According to PBEsol, the (11-20) facet of ordered Cd0.5Hg0.5S0.5Se0.5 [R3m] (6.4 Å film) has a calculated Eg of 1.13 eV.
At the PET-MAD-S 1.6 (machine-learned potential) level, the (11-20) facet of ordered Ga0.5Al0.5P [P3m1] (7.8 Å film) shows a surface energy per unit area of 0.86 J m⁻².